Simulation summary

[BLYP] Te (space group P3₁21): theoretical minimum direct band gap = 0.511 eV [experimental value: band gap = 0.33 eV (298 K)]